Calculated properties

* unsupported 2-cation-layer Hf$_{0.5}$Zr$_{0.5}$O$_{2}$ (001) slab cleaved from the monoclinic P21/c phase, Hf and Zr in alternate planes, with 2 H2O taken up on each face per 27 Å² cell: r2SCAN+rVV10 (remark: not checked against measurements; sensitive to the arrangement of H) cation layer 1–2 spacing change vs. bulk (layer 1 on the higher-E$_{vac}$ side) 1.9 %